Compound; Space group; Method; Remark; Highest zone-center phonon frequency [cm-1]
Pd2AgSn; P4/mmm; PET-OMat-S (machine-learned potential); without LO-TO splitting; 152